Computed values

Q: What does scalar-relativistic LDA give for a single gas-phase pair of neutral Li and Mg atoms (lowest-lying state found, measured from the free-atom dissociation limit) (remark: not checked against measurements)?
A: The potential energy of interaction with the atoms 2 Å apart is 1.033 eV, the potential energy of interaction with the atoms 2.2 Å apart is 0.371 eV, the potential energy of interaction with the atoms 2.4 Å apart is -0.022 eV and the potential energy of interaction with the atoms 2.6 Å apart is -0.234 eV.

Q: What does scalar-relativistic Hartree-Fock give for a single gas-phase pair of neutral Ru and Sn atoms (lowest-lying state found, measured from the free-atom dissociation limit) (remark: not checked against measurements)?
A: The potential energy of interaction with the atoms 0.35 Å apart is 8579.2 eV, the potential energy of interaction with the atoms 0.4 Å apart is 5899.4 eV, the potential energy of interaction with the atoms 0.45 Å apart is 4243.9 eV, the potential energy of interaction with the atoms 0.5 Å apart is 3152.4 eV, the potential energy of interaction with the atoms 0.6 Å apart is 1809.5 eV and the potential energy of interaction with the atoms 0.7 Å apart is 1037.8 eV.